DFT results

Compound; Space group; Case; Theory; Remark; E_sol at the solubility limit [eV]; Solute misfit volume [Å³ per solute atom]
CrB4; Pnnm; dilute Al solute; DFT (r2SCAN); it replaces Cr; 2.23; 3.1
C15 Al2La; -; dilute Si impurity; DFT (r2SCAN); it replaces Al; 0.71; -4.3
NbP; I41md; dilute Ti impurity; DFT (r2SCAN); it replaces Nb; 0.45; -0.9
rutile-type RuO2; -; dilute W impurity; DFT (r2SCAN); it replaces Ru; 0.17; 3.5
LaAlGe; I41md; dilute Ga solute; DFT (r2SCAN); it replaces Ge; -0.21; 2.4
Ru7Mo; P-6m2; dilute W impurity; DFT (r2SCAN); it replaces Mo; 0.00; 0.3
WC-type MoN; -; dilute Ni impurity; DFT (r2SCAN); it replaces Mo; 0.66; -1.5
TaTi7C8; Fm-3m; dilute substitutional oxygen impurity at the carbon site (O_C); DFT (r2SCAN); -; -0.07; -0.4